Computed values

- near-interfacial V_O defect containing 2 added H atoms, a-HfO₂ on a-In₃GaZn₂O₈, at a depth of 2.9 Å in amorphous In₃GaZn₂O₈ from interface 1: r2SCAN meta-GGA (remark: one site in one model; the glass itself may hold the carrier; the passivant doesn't stay bonded at the defect; includes a wider rearrangement of the stack; the same calculation in HSE06 missed its lab check) thermodynamic charge-state transition energy (+4/+2) measured from the valence band top of amorphous In₃GaZn₂O₈ 1.15 eV
- Mg on In's site with added H near the interface of amorphous Al2O3 on amorphous In3GaZn2O8, 2.4 Å into the amorphous In3GaZn2O8 from interface 1: HSE06 hybrid DFT (remark: one site in one model; one charge is only metastable; this method missed its lab check) thermodynamic charge-state transition energy (0/-2) measured from the valence band top of amorphous In₃GaZn₂O₈ 3.90 eV